{"compound": "YMn4Th3N8", "space_group": "P4/mmm, #123", "method": "r²SCAN", "calculated density [g/cm³]": 9.05, "formation energy with respect to competing phases [meV atom⁻¹]": 9, "cohesive energy [eV per atom]": 5.95, "density of states at the Fermi energy [per eV per atom]": 0.13}